Au6Ag5In in Immm, No. 71 | HSEsol | density of states within about 0.4 eV of the Fermi energy 0.237 states/eV per atom
W2RuNi in P4/mmm, Cu substituting for Ni, 1 in 8 | SOGGA (remark: doubtful: the average over energy may be far from the value at the Fermi level itself, and can even change the other way) | density of states within about 0.4 eV of the Fermi energy 0.594 states/eV per atom
Nb5Te4 in I4/m, No. 87, Cd atom occupying a Nb lattice site (12-fold site), 1 in every 15 substituted | HSEsol | density of states within about 0.4 eV of the Fermi energy 0.503 states/eV per atom
CrNi5P in P4/mmm, No. 123 | r2SCAN | density of states within about 0.4 eV of the Fermi energy 0.766 states/eV per atom | spin polarization around the Fermi energy 59.34 % | largest local magnetic moment (spin contribution) 2.846 μ_B
Cu6Zn6In in C2/m, No. 12 | HISS | density of states within about 0.4 eV of the Fermi energy 0.157 states/eV per atom
CrB-type YSi in Cmcm, In substituting for Si, 1 in 16 | r2SCAN+SOC | density of states within about 0.4 eV of the Fermi energy 0.510 states/eV per atom
Ag5Cu in P-3m1, No. 164, Mn atom occupying a Cu lattice site, 1 in every 4 substituted | r2SCAN+rVV10 | density of states within about 0.4 eV of the Fermi energy 0.281 states/eV per atom | spin polarization around the Fermi energy -13.38 % | net μ_spin per cell 4.549 μ_B | largest local magnetic moment (spin contribution) 4.398 μ_B
HfW3C4 in P-1, No. 2, Nb atom occupying a W lattice site (site 2 of 2), 1 in every 12 substituted | PBEsol (remark: doubtful: the cells may differ in a second way, such as a distortion that only some of them made, so their differences needn't come from the stated change) | density of states within about 0.4 eV of the Fermi energy 0.317 states/eV per atom